Simulation summary

Mo in Im-3m, +2% uniaxial strain along [111]
functional: PBE
in-plane ρλ product: 5.945 10⁻¹⁶ Ω m²
ρ_0λ along c: 5.879 10⁻¹⁶ Ω m²

TiTaC in P3m1, using the TiWC cell parameters
functional: r2SCAN
in-plane ρλ product: 8.041 10⁻¹⁶ Ω m²
ρ_0λ along c: 8.604 10⁻¹⁶ Ω m²

Ti2VCN2 in I4mm
functional: PBEsol
in-plane ρλ product: 6.303 10⁻¹⁶ Ω m²
ρ_0λ along c: 17.15 10⁻¹⁶ Ω m²
Poisson's ratio (Hill): 0.221
polycrystalline longitudinal elastic wave velocity v_l: 10.11 km s⁻¹
polycrystalline shear wave velocity: 6.051 km s⁻¹
Debye temperature from elastic constants: 951.9 K

hcp Cd in P63/mmc
functional: PBE
in-plane ρλ product: 12.51 10⁻¹⁶ Ω m²
ρ_0λ along c: 11.24 10⁻¹⁶ Ω m²

Hf2NbCN2 in P-3m1
functional: PBEsol
in-plane ρλ product: 8.009 10⁻¹⁶ Ω m²
ρ_0λ along c: 13.18 10⁻¹⁶ Ω m²
Poisson's ratio (Hill): 0.234
polycrystalline longitudinal elastic wave velocity v_l: 6.698 km s⁻¹
polycrystalline shear wave velocity: 3.949 km s⁻¹
Debye temperature from elastic constants: 579.4 K

Nb2TiC3 in P-3m1
functional: PBEsol
in-plane ρλ product: 9.314 10⁻¹⁶ Ω m²
ρ_0λ along c: 8.713 10⁻¹⁶ Ω m²
Poisson's ratio (Hill): 0.216
polycrystalline longitudinal elastic wave velocity v_l: 9.122 km s⁻¹
polycrystalline shear wave velocity: 5.489 km s⁻¹
Debye temperature from elastic constants: 821.2 K

fcc Ag, -0.75% biaxial strain parallel to (001)
functional: LDA
in-plane ρλ product: 8.243 10⁻¹⁶ Ω m²
ρ_0λ along c: 8.164 10⁻¹⁶ Ω m²
total energy per atom referenced to zero strain: 0.426 meV atom⁻¹
mean biaxial stress (tension positive): -0.782 GPa

fluorite-type LaH2 in Fm-3m, -1% biaxial strain parallel to (001)
functional: r2SCAN
in-plane ρλ product: 16.98 10⁻¹⁶ Ω m²
ρ_0λ along c: 17.67 10⁻¹⁶ Ω m²
total energy per atom referenced to zero strain: 0.893 meV atom⁻¹
mean biaxial stress (tension positive): -0.936 GPa

L1₁-ordered PtCu
functional: r2SCAN
in-plane ρλ product: 6.560 10⁻¹⁶ Ω m²
ρ_0λ along c: 15.27 10⁻¹⁶ Ω m²

WMoSi in R3m
functional: r2SCAN
in-plane ρλ product: 5.861 10⁻¹⁶ Ω m²
ρ_0λ along c: 5.617 10⁻¹⁶ Ω m²

PtAl in I41/amd
functional: r2SCAN
in-plane ρλ product: 12.31 10⁻¹⁶ Ω m²
ρ_0λ along c: 21.37 10⁻¹⁶ Ω m²

cubic NbC, +3% biaxial strain parallel to (001)
functional: PBE
in-plane ρλ product: 7.515 10⁻¹⁶ Ω m²
ρ_0λ along c: 7.198 10⁻¹⁶ Ω m²
total energy per atom referenced to zero strain: 41.81 meV atom⁻¹
mean biaxial stress (tension positive): 18.59 GPa